We ran r2SCAN+rVV10 on an Al_Fe center in Cs4FeO3 (space group No. 2) (substitution level 1/4) and found that its total spin magnetic moment of the cell is 13 μB and its largest single-site spin moment (m_max) is 3.307 μB.

We ran hybrid DFT (HSE06) on a neutral Pt interstitial in Pt7PdGe2Si6 (space group Pm) (32-atom cell, from the pure elements) (remark: doubtful: it includes the strain energy of another functional's geometry) and found that its defect formation enthalpy ΔH_f is 0.88 eV.

We ran HISS on a (010)-oriented surface of Pb2CdS2Se (space group No. 1) (film thickness 8.4 Å) (remark: doubtful: it includes the strain energy of another functional's geometry) and found that its surface formation energy is 0.27 J/m2.

We ran hybrid DFT (HSE06) on AlSnS2 (space group R-3m) and found that its computed energy band gap is 0.00 eV.

We ran PET-OMat-S (machine-learned potential) on a (100)-oriented surface of BaTiNiAs2 (space group No. 119) (film thickness 12.0 Å) and found that its surface formation energy is 0.99 J/m2.

We ran hybrid DFT (HSE06) on a Va_Sr^{×} center (site 1 of 2) in Sr3ScIn12 (space group No. 123) (32-atom host supercell) and found that its density of states within about 0.4 eV of the Fermi energy is 0.451 states/eV per atom.

When a nanosheet of CaSb2F12 is calculated with DFT (PBEsol), the unit-cell edge length a is 5.549 Å, the cell parameter along the b axis is 5.848 Å and the separation of the outermost nuclei along the surface normal is 7.458 Å.

We ran PET-MAD-S 1.6 (machine-learned potential) on K2BiSbS2Se2 (space group Cm) and found that its bulk modulus B is 22 GPa.